Simulation summary

1. gaseous ZnMe, name: methylzinc: ωB97M-V//ωB97X-D3(BJ) Zn 4s share of the orbital emptied by vertical ionization 53 %, C 2p share of the orbital emptied by vertical ionization 28 %, C 2s share of the orbital emptied by vertical ionization 5 %, share of the orbital emptied by vertical ionization that lies outside the free atoms' occupied shells 13 %, root-mean-square radius of the orbital emptied by vertical ionization 1.9 Å
2. gaseous Zn(iPr), name: isopropylzinc: ωB97M-V//ωB97X-D3(BJ) Zn 4s share of the orbital emptied by vertical ionization 44 %, C 2p share of the orbital emptied by vertical ionization 32 %, C 2s share of the orbital emptied by vertical ionization 5 %, H 1s share of the orbital emptied by vertical ionization 5 %, share of the orbital emptied by vertical ionization that lies outside the free atoms' occupied shells 12 %, root-mean-square radius of the orbital emptied by vertical ionization 2.1 Å
3. gaseous ZnCl, name: zinc monochloride: ωB97M-V//ωB97X-D3(BJ) Zn 4s share of the orbital emptied by vertical ionization 65 %, Cl 3p share of the orbital emptied by vertical ionization 23 %, share of the orbital emptied by vertical ionization that lies outside the free atoms' occupied shells 11 %, root-mean-square radius of the orbital emptied by vertical ionization 1.8 Å